Computed values

When Rh at an interstitial site in α-aluminum(III) oxide (space group R3̄c, No. 167) (charge +2, spin 1/2, about Ci symmetry, nucleus: Al with 6 O at 1.80 to 2.09 Å and 1 Rh at 2.27 Å, 2.27 Å from the atom with the most spin, mean of 2 alike) is calculated with PBEsol on HSE06 geometries, the e²qQ/h of ²⁷Al is -3.79 MHz and the net unpaired spin inside the atomic Voronoi polyhedron is -0.003 electrons. When a pair made of Hf at the Al position and Y at the Al position in wurtzite aluminium nitride (charge -1, spin 1, about Cs symmetry, nucleus: Al with 4 N at 1.80 to 1.92 Å, 3.27 Å from the atom with the most spin, mean of 2 alike) is calculated with PBEsol on HSE06 geometries, the e²qQ/h of ²⁷Al is -4.97 MHz and the net unpaired spin inside the atomic Voronoi polyhedron is 0.018 electrons.